First-principles data

compound  space group  case  method  volume [Å³ per atom]
Ga6 In1 N7  R3m  -1.5% [1$\bar{1}$00] uniaxial strain  DFT (PBEsol)  11.8
C4 Mo1 Si2 Ta1  P3m1  -  HISS  11.8